Calculated properties

LaPdGa2Ge (lanthanum palladium gallium germanide) (Imm2) | SevenNet-0 (machine-learned potential) | ΔE_f -0.72 eV/atom
Rb2AgAuC4 (P-4m2), 2 + 2 superlattice | HSE06 hybrid DFT | ΔE_f 0.26 eV/atom
HfNb2N (P4/nmm) | DFT (PBEsol) | ΔE_f -0.89 eV/atom
MgPbP2 (magnesium lead phosphide) (I-42d) | rSCAN | ΔE_f -0.22 eV/atom
Hg2SnGeAs4 (I-4) | DFT (PBEsol) | ΔE_f 0.02 eV/atom
Hf-Cu-Zn-Ga compound Hf4CuZnGa2 (R-3m) | optB88-vdW (remark: doubtful: it includes the strain energy of another functional's geometry) | ΔE_f -0.24 eV/atom
A15 W3Si (Pm-3n) | DFT (PBEsol) | ΔE_f -0.11 eV/atom
purple plague (AuAl2) (Fm-3m) | optPBE-vdW | ΔE_f -0.46 eV/atom; vs measured: formation enthalpy = -0.437 eV/atom (298 K)
YbPd2Pt (P4/mmm) | HSE06 hybrid DFT (remark: doubtful: it includes the strain energy of another functional's geometry) | ΔE_f -0.63 eV/atom
Fe6SiGe (Pm-3), (1+1) SL | DFT-LDA | ΔE_f -0.22 eV/atom
CrCo2Ru (I-4m2) | MACE-MPA-0 (machine-learned potential) | ΔE_f 0.09 eV/atom
Ti2PSe2, sheet | r2SCAN+D3(BJ) | ΔE_f -1.24 eV/atom
LiCuGeSe3 (P1), (1+1) SL | r2SCAN meta-GGA (remark: doubtful: it includes the strain energy of another functional's geometry) | ΔE_f -0.60 eV/atom
Pb3SnSe2Te2 (Cm) | TM (remark: doubtful: it includes the strain energy of another functional's geometry) | ΔE_f -0.43 eV/atom
Zr-Mn-Zn compound Zr2MnZn (P4/mmm) | DFT (PBEsol) | ΔE_f -0.20 eV/atom
Ba2CoGe (barium cobalt germanide) (R3m) | r2SCAN meta-GGA | ΔE_f -0.16 eV/atom
Zr-Cu-Ag compound ZrCu2Ag3 (Imm2) | r2SCAN meta-GGA | ΔE_f 0.01 eV/atom
HgCdSTe (R3m) | r2SCAN meta-GGA | ΔE_f -0.36 eV/atom
CsAlAsH (P3m1) | r2SCAN meta-GGA | ΔE_f -0.57 eV/atom
Ag2AlGaO4 (silver aluminum gallium oxide) (P-3m1), (1+1) SL | DFT-LDA (remark: doubtful: it includes the strain energy of another functional's geometry) | ΔE_f -1.86 eV/atom
inverse perovskite Ti3InN | PET-OMat-S (machine-learned potential) | ΔE_f -0.89 eV/atom
W-Pt-Al compound WPtAl (P4/nmm) | DFT-LDA (remark: doubtful: it includes the strain energy of another functional's geometry) | ΔE_f -0.33 eV/atom
TaNbRu2Co2Al2 (P-4m2), 2 + 2 superlattice | r2SCAN meta-GGA | ΔE_f -0.57 eV/atom
Ca-Pt-Cd compound Ca2Pt2Cd (Immm) | DFT (PBEsol) | ΔE_f -0.78 eV/atom
Cr-Ga compound Cr4Ga (I4/m) | r2SCAN meta-GGA | ΔE_f 0.20 eV/atom
Y-Zn-Mg-Al compound Y4Zn2MgAl (P4/mmm), (1+1) SL | r2SCAN meta-GGA | ΔE_f -0.36 eV/atom
Sc4As2BiSb (R-3m), (2+2) SL | PET-OMat-S (machine-learned potential) | ΔE_f -1.06 eV/atom
Ca2AgN (Cmcm) | r2SCAN meta-GGA | ΔE_f -0.72 eV/atom
Pd3Cu2Sb (palladium copper antimonide) (Cmmm) | vdW-DF2 (remark: doubtful: it includes the strain energy of another functional's geometry) | ΔE_f 0.03 eV/atom
Y2TaNbO8 (yttrium tantalum niobium oxide) (I-4), (1+1) SL | WC (remark: doubtful: it includes the strain energy of another functional's geometry) | ΔE_f -3.28 eV/atom
BiInAsP (P3m1), (3+3) SL | PET-OMAD-S (machine-learned potential) | ΔE_f 0.07 eV/atom
CuAsSe (Pnma) | r2SCAN meta-GGA | ΔE_f -0.18 eV/atom